Calculated properties

With r2SCAN+rVV10 with HSE06 band edges, we obtain for cubic lithium antimonide (110) with a cubic aluminum(110) overlayer (remark: this method failed a lab check: a barrier's change between two metals on one substrate) an electron barrier of 0.334 eV and a hole barrier of 0.695 eV.
With r2SCAN+rVV10 with HSE06 band edges, we obtain for cubic aluminum phosphide (100) with an orthorhombic nickel diantimonide (010) overlayer, coincidence cell 2 (remark: this method failed a lab check: a barrier's change between two metals on one substrate) an electron barrier of 0.816 eV and a hole barrier of 1.45 eV.
With r2SCAN+rVV10 with HSE06 band edges, we obtain for orthorhombic AlGaN2(100) [wurtzite (11-20)] with a cubic sodium(110) overlayer (remark: this method failed a lab check: a barrier's change between two metals on one substrate) an electron barrier of 1.53 eV and a hole barrier of 2.86 eV.
With r2SCAN+rVV10 with HSE06 band edges, we obtain for monoclinic zirconia(110) with an orthorhombic FeAl3Si2(100) overlayer (remark: this method failed a lab check: a barrier's change between two metals on one substrate) an electron barrier of 1.17 eV and a hole barrier of 4.03 eV.
Calculations on cubic scandium oxide (110) with a tetragonal titanium aluminide (001) overlayer with r2SCAN+rVV10 with HSE06 band edges (remark: this method failed a lab check: a barrier's change between two metals on one substrate) yield an electron barrier of 1.16 eV and a hole barrier of 4.52 eV.
With r2SCAN+rVV10 with HSE06 band edges, we obtain for tetragonal magnesium tantalate (101) with a tetragonal VNi3(001) overlayer (remark: this method failed a lab check: a barrier's change between two metals on one substrate) an electron barrier of 0.735 eV and a hole barrier of 3.71 eV.
In experiments on Cr on SiO2 (amorphous), the Schottky barrier for electrons is 3.6 eV (film, 300 K, photoelectric threshold, metal into oxide, internal photoemission). With r2SCAN+rVV10 with HSE06 band edges, we obtain for Cr(110) on SiO2(0001) (quartz structure) an electron barrier of 2.39 eV.
With r2SCAN+rVV10 with HSE06 band edges, we obtain for rhombohedral IGZO(11-20) with a rhombohedral PdCoO2(0001) overlayer (remark: this method failed a lab check: a barrier's change between two metals on one substrate) an electron barrier of 0.279 eV and a hole barrier of 2.71 eV.